Computed values

Vanadium-site tin in V2OF4 (P-1) (on 1 of 8 sublattice sites) was studied in BEEF-vdW, where its total magnetization of the cell equals 13 μ_B and its largest local magnetic moment (spin contribution) equals 2.054 μ_B. Cl substituting for S in UOS (P4/nmm) (1 in 8) was studied in PBEsol, where its total magnetization of the cell equals 16.34 μ_B and its largest local magnetic moment (spin contribution) equals 1.655 μ_B. Within r2SCAN+D3(BJ), the neutral potassium vacancy (6-fold site) in NaK3P2O6F2 (P-3m1) (28-atom supercell) (remark: doubtful) is found to have a total magnetization of the cell of 1 μ_B. Potassium-site barium in HgKRbTe (F-43m) (on 1 of 8 sublattice sites) was studied in r2SCAN+D3(BJ) (remark: doubtful), where its total magnetization of the cell equals 0.000 μ_B and its largest local magnetic moment (spin contribution) equals 0.000 μ_B. The neutral strontium vacancy in MnSr2S2F2 (P-4m2) (28-atom supercell) was studied in PBEsol (remark: doubtful), where its total magnetization of the cell equals 0.112 μ_B and its largest local magnetic moment (spin contribution) equals 3.299 μ_B. Within WC, titanium-site tantalum (site 2 of 3) in Ti6Li2O13 (C2/m) (on 1 of 12 sublattice sites) is found to have a total magnetization of the cell of 1 μ_B and a largest local magnetic moment (spin contribution) of 0.217 μ_B. Within vdW-DF-cx, phosphorus-site germanium in Fe2P2O7 (C2/m) (on 1 of 6 sublattice sites) is found to have a total magnetization of the cell of 25 μ_B and a largest local magnetic moment (spin contribution) of 3.756 μ_B. Within LDA, In substituting for Si in gamma-Y2Si2O7 (P21/c) (1 in 8) is found to have a total magnetization of the cell of 1 μ_B and a largest local magnetic moment (spin contribution) of 0.206 μ_B. Within PBEsol, the neutral indium vacancy (site 1 of 4) in GaIn2P2As (Cm) (36-atom supercell) (remark: doubtful: it relaxed to a cell whose proportions differ from the given one's by over 8%) is found to have a total magnetization of the cell of 0.479 μ_B and a largest local magnetic moment (spin contribution) of 0.077 μ_B. A neutral H interstitial in antifluorite Rb2O (Fm-3m) (24-atom cell) was studied in PBEsol (remark: doubtful), where its total magnetization of the cell equals 0.111 μ_B and its largest local magnetic moment (spin contribution) equals 0.004 μ_B. Cadmium-site silver in Zn3Cd2O5 (Imm2) (on 1 of 6 sublattice sites) was studied in LDA, where its total magnetization of the cell equals 0.996 μ_B and its largest local magnetic moment (spin contribution) equals 0.280 μ_B. Within r2SCAN+rVV10, a neutral nickel-on-magnesium antisite in NiMg6O8 (Fm-3m) (30-atom supercell) is found to have a total magnetization of the cell of 2 μ_B and a largest local magnetic moment (spin contribution) of 1.670 μ_B. Nitrogen-site nickel in pyrite-type GeN2 (on 1 of 16 sublattice sites) was studied in mBJ, where its total magnetization of the cell equals 1 μ_B and its largest local magnetic moment (spin contribution) equals 0.604 μ_B. Within TASK, zirconium-site ruthenium in reidite (ZrSiO4) (on 1 of 4 sublattice sites) is found to have a total magnetization of the cell of 2 μ_B and a largest local magnetic moment (spin contribution) of 1.704 μ_B. The neutral indium vacancy (site 1 of 2) in In2ScKBr6 (R3) (30-atom supercell) was studied in MS0 (remark: doubtful), where its total magnetization of the cell equals 1 μ_B. Within r2SCAN+rVV10, Li substituting for Sn in Sn6SiO8 (I-4m2) (1 in 12) (remark: doubtful: the moment doesn't fit the electron count, so bands are partly filled on this k-mesh) is found to have a total magnetization of the cell of 0.555 μ_B and a largest local magnetic moment (spin contribution) of 0.035 μ_B. Cr substituting for Zn in zinc-blende ZnS (F-43m) (1 in 16) was studied in LDA, where its total magnetization of the cell equals 4 μ_B and its largest local magnetic moment (spin contribution) equals 3.686 μ_B. Within BEEF-vdW, sulfur-site phosphorus in TaCs2SI5 (I4mm) (on 1 of 4 sublattice sites) is found to have a total magnetization of the cell of 1 μ_B and a largest local magnetic moment (spin contribution) of 0.200 μ_B. Within PBEsol, the neutral nickel vacancy in sigma-Ni2P2O7 (P21/c) (44-atom supercell) (remark: not the ground state; doubtful: the moment doesn't fit the electron count, so bands are partly filled on this k-mesh) is found to have a total magnetization of the cell of 15.31 μ_B and a largest local magnetic moment (spin contribution) of 1.759 μ_B. The neutral iron vacancy in FeCsCl4 (Pnma) (24-atom supercell) was studied in r2SCAN, where its total magnetization of the cell equals 16 μ_B and its largest local magnetic moment (spin contribution) equals 3.884 μ_B. Mo substituting for Mn in YbMnSb2 (P4/nmm) (1 in 8) was studied in r2SCAN (remark: doubtful: the moment doesn't fit the electron count, so bands are partly filled on this k-mesh), where its total magnetization of the cell equals 1.444 μ_B and its largest local magnetic moment (spin contribution) equals 4.115 μ_B. O substituting for F in K2PdF4 (P4/mmm) (1 in 16) was studied in PBEsol, where its total magnetization of the cell equals 1 μ_B and its largest local magnetic moment (spin contribution) equals 0.482 μ_B. Copper-site magnesium in ZrMnCu2S4 (Fmm2) (on 1 of 8 sublattice sites) was studied in r2SCAN, where its total magnetization of the cell equals 1.001 μ_B and its largest local magnetic moment (spin contribution) equals 4.191 μ_B. The neutral zinc vacancy (site 3 of 6) in Zn6SSe2Te3 (Pm) (24-atom supercell) was studied in PBEsol (remark: doubtful: the moment doesn't fit the electron count, so bands are partly filled on this k-mesh), where its total magnetization of the cell equals 0.621 μ_B and its largest local magnetic moment (spin contribution) equals 0.078 μ_B. Within r2SCAN, phosphorus-site tin in MnZn2PN4 (Fmm2) (on 1 of 4 sublattice sites) (remark: doubtful) is found to have a total magnetization of the cell of 0.176 μ_B and a largest local magnetic moment (spin contribution) of 3.687 μ_B. A neutral rhodium-on-sodium antisite in RhNaSe2 (R-3m) (28-atom supercell) was studied in r2SCAN, where its total magnetization of the cell equals 1.999 μ_B and its largest local magnetic moment (spin contribution) equals 1.384 μ_B. Lanthanum-site barium in ScLaGeO5 (C2/c) (on 1 of 4 sublattice sites) was studied in TASK, where its total magnetization of the cell equals 1 μ_B and its largest local magnetic moment (spin contribution) equals 0.726 μ_B. Within PBEsol, magnesium-site scandium in rocksaline MoMgN2 (dopant: Sc, 12.5%) (remark: doubtful: the moment doesn't fit the electron count, so bands are partly filled on this k-mesh) is found to have a total magnetization of the cell of 0.626 μ_B and a largest local magnetic moment (spin contribution) of 0.067 μ_B. Vanadium-site chromium in V2CaO6 (C2/m) (dopant: Cr, 25%) was studied in mBJ, where its total magnetization of the cell equals 1 μ_B and its largest local magnetic moment (spin contribution) equals 0.842 μ_B. Within LDA, neutral interstitial antimony in AgKCsSb (P21/m) (32-atom supercell) is found to have a total magnetization of the cell of 0.916 μ_B and a largest local magnetic moment (spin contribution) of 0.118 μ_B. Within GAM, the neutral arsenic vacancy (site 4 of 7) in AlGa5InAs7 (R3m) (42-atom supercell) (remark: doubtful) is found to have a total magnetization of the cell of 0.104 μ_B and a largest local magnetic moment (spin contribution) of 0.015 μ_B. Within PBEsol+D3(BJ), oxygen-site hydrogen (6-fold site) in MgBaO2 (P4/nmm) (on 1 of 16 sublattice sites) (remark: doubtful) is found to have a total magnetization of the cell of 0.185 μ_B and a largest local magnetic moment (spin contribution) of 0.005 μ_B.